DFT results

Compound  Symmetry  Method  Calculated energy band gap [eV]
Cu2IrMg  P4/mmm, No. 123  optB88-vdW  0.00